Co3Si (space group Cmcm, orthorhombic), (001) slab, 5.5 Å film by r²SCAN → electronic DOS in a window of about ±0.2 eV centered on the Fermi energy 0.645 states/eV per atom, spin polarisation of the electronic states near the Fermi level -45.19 %, largest local magnetic moment (spin contribution) 1.964 μ_B